Crystal & System & Method & Remark & Result \\
\hline
gas-phase abstraction pathway from ZnCl₂ + H to ZnCl + HCl & - & ωB97M-V//ωB97X-D3(BJ) & - & Eckart tunneling coefficient of the highest-lying transition state at 100 °C 1.4; Eckart tunneling coefficient of the highest-lying transition state at 200 °C 1.2; Eckart tunneling coefficient of the highest-lying transition state at 300 °C 1.2; Eckart tunneling coefficient of the highest-lying transition state at 400 °C 1.1 \\
gas-phase conversion of Nb(CH₃O)₅ to Nb(CH₃O)₄(SiH₃) via silylation by SiH₄ with release of CH₃OH & - & ωB97M-V//ωB97X-D3(BJ) & - & Eckart tunneling coefficient of the highest-lying transition state at 100 °C 2.4; Eckart tunneling coefficient of the highest-lying transition state at 200 °C 1.7; Eckart tunneling coefficient of the highest-lying transition state at 300 °C 1.5; Eckart tunneling coefficient of the highest-lying transition state at 400 °C 1.3 \\
Pt(acac)2 + AlH₃ → PtH(acac) + AlH₂(acac) (ligand exchange, gas phase) & acac: acetylacetonate & ωB97M-V//ωB97X-D3(BJ) & - & Eckart tunneling coefficient of the highest-lying transition state at 100 °C 1; Eckart tunneling coefficient of the highest-lying transition state at 200 °C 1; Eckart tunneling coefficient of the highest-lying transition state at 300 °C 1; Eckart tunneling coefficient of the highest-lying transition state at 400 °C 1 \\
gas-phase reaction CoCp2 + SiH(NH2)3 → CoHCp + Si(NH2)3(cyclo[CHCHCHCHCH]) & second reactant: a molecular model of a hydride on nitride; surface modeled: silicon nitride & ωB97M-V//ωB97X-D3(BJ) & another of the model's groups binds in the highest saddle, which may lie too low & Eckart tunneling factor at the highest transition state (100 °C, quartet path) 1; Eckart tunneling factor at the highest transition state (200 °C, quartet path) 1; Eckart tunneling factor at the highest transition state (300 °C, quartet path) 1; Eckart tunneling factor at the highest transition state (400 °C, quartet path) 1 \\
gas-phase abstraction Ru(CH2CHCHCH2)(PhEt) + CH3 → Ru(cyclo[C(CH2CH2)CHCHCHCHCH])(CH2CHCHCH2) + CH4 & PhEt: ethylbenzene & ωB97M-V//ωB97X-D3(BJ) & - & Eckart tunneling coefficient of the highest-lying transition state at 100 °C 17; Eckart tunneling coefficient of the highest-lying transition state at 200 °C 4.9; Eckart tunneling coefficient of the highest-lying transition state at 300 °C 2.8; Eckart tunneling coefficient of the highest-lying transition state at 400 °C 2.1 \\
gas-phase reaction Hf(CH3O)(MeCp)2(CH3) + SiH3NHSiH3 → Hf(N(SiH3)2)(MeCp)2(CH3) + CH3OH & second reactant: a molecular model of an imide bridge; surface modeled: silicon nitride & ωB97M-V//ωB97X-D3(BJ) & - & Eckart tunneling coefficient of the highest-lying transition state at 100 °C 1.6; Eckart tunneling coefficient of the highest-lying transition state at 200 °C 1.3; Eckart tunneling coefficient of the highest-lying transition state at 300 °C 1.2; Eckart tunneling coefficient of the highest-lying transition state at 400 °C 1.2 \\
gas-phase ligand exchange Ni(CH2CHCH2)Cp + Zn(C2H5)2 → Ni(C2H5)Cp + Zn(CH2CHCH2)(C2H5) & - & ωB97M-V//ωB97X-D3(BJ) & - & Eckart tunneling coefficient of the highest-lying transition state at 100 °C 1; Eckart tunneling coefficient of the highest-lying transition state at 200 °C 1; Eckart tunneling coefficient of the highest-lying transition state at 300 °C 1; Eckart tunneling coefficient of the highest-lying transition state at 400 °C 1 \\
MoO₂Cl₂ + SiH₂Cl₂ → MoH(O)₂Cl + SiHCl₃ (gas-phase ligand exchange) & - & ωB97M-V//ωB97X-D3(BJ) & - & Eckart tunneling coefficient of the highest-lying transition state at 100 °C 1; Eckart tunneling coefficient of the highest-lying transition state at 200 °C 1; Eckart tunneling coefficient of the highest-lying transition state at 300 °C 1; Eckart tunneling coefficient of the highest-lying transition state at 400 °C 1 \\
the gas-phase abstraction ZrCl4 + SiH3 → ZrCl3 + SiH3Cl & - & ωB97M-V//ωB97X-D3(BJ) & - & Eckart tunneling coefficient of the highest-lying transition state at 100 °C 1; Eckart tunneling coefficient of the highest-lying transition state at 200 °C 1; Eckart tunneling coefficient of the highest-lying transition state at 300 °C 1; Eckart tunneling coefficient of the highest-lying transition state at 400 °C 1 \\
Rh(CH₂CHCH₂)₃ + SiH₂Cl₂ → RhH(CH₂CHCH₂)₂ + SiHCl₂CH₂CHCH₂ (gas-phase ligand exchange) & - & ωB97M-V//ωB97X-D3(BJ) & - & Eckart tunneling coefficient of the highest-lying transition state at 100 °C 1; Eckart tunneling coefficient of the highest-lying transition state at 200 °C 1; Eckart tunneling coefficient of the highest-lying transition state at 300 °C 1; Eckart tunneling coefficient of the highest-lying transition state at 400 °C 1 \\
gas-phase addition of HCl to WOCl₄ to form W(OH)Cl₅ & - & ωB97M-V//ωB97X-D3(BJ) & - & Eckart tunneling coefficient of the highest-lying transition state at 100 °C 4.3; Eckart tunneling coefficient of the highest-lying transition state at 200 °C 2.3; Eckart tunneling coefficient of the highest-lying transition state at 300 °C 1.8; Eckart tunneling coefficient of the highest-lying transition state at 400 °C 1.5 \\
bimolecular oxidative-addition reaction between RhCl(CO)₂(g) and HI(g) producing RhHClI(CO)₂(g) & - & ωB97M-V//ωB97X-D3(BJ) & - & Eckart tunneling coefficient of the highest-lying transition state at 100 °C 1; Eckart tunneling coefficient of the highest-lying transition state at 200 °C 1; Eckart tunneling coefficient of the highest-lying transition state at 300 °C 1; Eckart tunneling coefficient of the highest-lying transition state at 400 °C 1 \\
the gas-phase reaction Hf(CH3O)3Cp + B(OH)(OSiH3)2 → Hf(OB(OSiH3)2)(CH3O)2Cp + CH3OH & second reactant: a molecular model of boron's hydroxyl; surface modeled: silica & ωB97M-V//ωB97X-D3(BJ) & - & Eckart tunneling coefficient of the highest-lying transition state at 100 °C 1; Eckart tunneling coefficient of the highest-lying transition state at 200 °C 1; Eckart tunneling coefficient of the highest-lying transition state at 300 °C 1; Eckart tunneling coefficient of the highest-lying transition state at 400 °C 1 \\
the gas-phase reaction CH3C(O)OH + Si(OCH3)(OSiH3)3 → Si(OH)(OSiH3)3 + CH3OC(CH3)O & second reactant: a molecular model of a methoxy group; surface modeled: silica & ωB97M-V//ωB97X-D3(BJ) & - & Eckart tunneling coefficient of the highest-lying transition state at 100 °C 1.3; Eckart tunneling coefficient of the highest-lying transition state at 200 °C 1.2; Eckart tunneling coefficient of the highest-lying transition state at 300 °C 1.1; Eckart tunneling coefficient of the highest-lying transition state at 400 °C 1.1 \\
the gas-phase reaction MoOF4 + cyclo[OSiH2OSiH2OSiH2] → MoO(OSiH2OSiH2OSiH2F)F3 & second reactant: a molecular model of a siloxane ring of three Si; surface modeled: silica & ωB97M-V//ωB97X-D3(BJ) (ωB97X-V for some structures) & - & Eckart tunneling coefficient of the highest-lying transition state at 100 °C 1; Eckart tunneling coefficient of the highest-lying transition state at 200 °C 1; Eckart tunneling coefficient of the highest-lying transition state at 300 °C 1; Eckart tunneling coefficient of the highest-lying transition state at 400 °C 1 \\
gas-phase reaction HfI4 + SiH(NH2)3 → HfHI3 + SiI(NH2)3 & second reactant: a molecular model of a hydride on nitride; surface modeled: silicon nitride & ωB97M-V//ωB97X-D3(BJ) & another of the model's groups binds in the highest saddle, which may lie too low & Eckart tunneling coefficient of the highest-lying transition state at 100 °C 1; Eckart tunneling coefficient of the highest-lying transition state at 200 °C 1; Eckart tunneling coefficient of the highest-lying transition state at 300 °C 1; Eckart tunneling coefficient of the highest-lying transition state at 400 °C 1 \\
gas-phase protolysis Mo(CH2CHCH2)Cp(CO)2 + CH3OH → Mo(CH3O)Cp(CO)2 + CH3CHCH2 & - & ωB97M-V//ωB97X-D3(BJ) & - & Eckart tunneling coefficient of the highest-lying transition state at 100 °C 2.9; Eckart tunneling coefficient of the highest-lying transition state at 200 °C 1.9; Eckart tunneling coefficient of the highest-lying transition state at 300 °C 1.5; Eckart tunneling coefficient of the highest-lying transition state at 400 °C 1.4 \\
gas-phase conversion of SiH₂I₂ to SiH₃SiHI₂ via silylation by Si₂H₆ with release of SiH₄ & - & ωB97M-V//ωB97X-D3(BJ) & - & Eckart tunneling coefficient of the highest-lying transition state at 100 °C 1; Eckart tunneling coefficient of the highest-lying transition state at 200 °C 1; Eckart tunneling coefficient of the highest-lying transition state at 300 °C 1; Eckart tunneling coefficient of the highest-lying transition state at 400 °C 1 \\
abstraction reaction GaF₃ + SiH₃ → GaF₂ + SiH₃F in the gas phase & - & ωB97M-V//ωB97X-D3(BJ) & - & Eckart tunneling coefficient of the highest-lying transition state at 100 °C 1; Eckart tunneling coefficient of the highest-lying transition state at 200 °C 1; Eckart tunneling coefficient of the highest-lying transition state at 300 °C 1; Eckart tunneling coefficient of the highest-lying transition state at 400 °C 1 \\
gas-phase reaction Si(CH3)2(N(CH3)2)2 + Si(NH2)4 → Si(CH3)2(N(CH3)2)(NHSi(NH2)3) + HN(CH3)2 & second reactant: a molecular model of an amino group; surface modeled: silicon nitride & ωB97M-V//ωB97X-D3(BJ) & - & Eckart tunneling coefficient of the highest-lying transition state at 100 °C 1; Eckart tunneling coefficient of the highest-lying transition state at 200 °C 1; Eckart tunneling coefficient of the highest-lying transition state at 300 °C 1; Eckart tunneling coefficient of the highest-lying transition state at 400 °C 1 \\
gas-phase reaction SiCl(CH3)3 + Si(O)(OSiH3)3 → SiCl(CH2)(CH3)2 + Si(OH)(OSiH3)3 & second reactant: a molecular model of a non-bridging oxygen, which is an Si-O radical; surface modeled: silica & ωB97M-V//ωB97X-D3(BJ) & - & Eckart tunneling coefficient of the highest-lying transition state at 100 °C 1; Eckart tunneling coefficient of the highest-lying transition state at 200 °C 1; Eckart tunneling coefficient of the highest-lying transition state at 300 °C 1; Eckart tunneling coefficient of the highest-lying transition state at 400 °C 1 \\
gas-phase ligand exchange RuCp2 + AlH3 → RuHCp + AlH2Cp & - & ωB97M-V//ωB97X-D3(BJ) & - & Eckart tunneling coefficient of the highest-lying transition state at 100 °C 1; Eckart tunneling coefficient of the highest-lying transition state at 200 °C 1; Eckart tunneling coefficient of the highest-lying transition state at 300 °C 1; Eckart tunneling coefficient of the highest-lying transition state at 400 °C 1 \\
the gas-phase ligand exchange SiH2I2 + Al(CH3)3 → SiHI2CH3 + AlH(CH3)2 & - & ωB97M-V//ωB97X-D3(BJ) & - & Eckart tunneling coefficient of the highest-lying transition state at 100 °C 1; Eckart tunneling coefficient of the highest-lying transition state at 200 °C 1; Eckart tunneling coefficient of the highest-lying transition state at 300 °C 1; Eckart tunneling coefficient of the highest-lying transition state at 400 °C 1 \\
gas-phase reaction Si(CH3)3(N(CH3)2) + Si(NH2)4 → Si(CH3)3(NH2) + Si(NH2)3(N(CH3)2) & second reactant: a molecular model of an amino group; surface modeled: silicon nitride & ωB97M-V//ωB97X-D3(BJ) & - & Eckart tunneling coefficient of the highest-lying transition state at 100 °C 1; Eckart tunneling coefficient of the highest-lying transition state at 200 °C 1; Eckart tunneling coefficient of the highest-lying transition state at 300 °C 1; Eckart tunneling coefficient of the highest-lying transition state at 400 °C 1 \\